r2SCAN predicts that an O vacancy occupied by a single H atom in amorphous In-Ga-Zn-O (In:Ga:Zn = 2:3:1) (Zn–H–In bridge in charge state 0, Zn–H 1.73 Å, H–In 1.84 Å, min. H···O separation 2.42 Å) (remark: a learned potential made the glass) has a Bader atomic charge of H of -0.40 e.